Simulation summary

With r²SCAN+rVV10, we obtain for the reaction Ru(tmm)(CO)3 → Ru(tmm)(CO)2* + CO* (Ru(tmm)(CO)3 = tricarbonyl(trimethylenemethane)ruthenium) at a full inhibitor layer of 1,3-diisopropylimidazol-2-ylidene (bound by IiPr → IiPr*; 1.3 per nm²), less one molecule per cell, on bare copper(111) (A = 1.48 nm² per cell) (remark: not checked against measurements) a transition-state energy (relative to the separated reactants) of -0.72 eV, an activation barrier (from the adsorbed state) of 0.40 eV, a shift of the transition-state energy by the inhibitor (inhibited less uninhibited surface, each at its best site) of -0.10 eV and a reaction energy (from the separated reactants to the adsorbed products) of -1.76 eV.
With ωB97M-V//r²SCAN+rVV10, we obtain for the reaction O-[C2H6ClSi]* + HfCl4 → O-HfCl3* + [C2H6ClSi]Cl at a full inhibitor layer of dichlorodimethylsilane (bound by SiMe2Cl2 + H* → SiC2H6Cl* + HCl; 3.3 per nm²), less one molecule per cell, on amorphous HfO2 with 6.7 OH per nm² (1.19 nm² cell) (remark: not checked against measurements; an unconfirmed saddle; one patch of a glass that a learned potential made) a transition-state energy (relative to the separated reactants) of 0.56 eV and an activation barrier (from the adsorbed state) of 1.96 eV.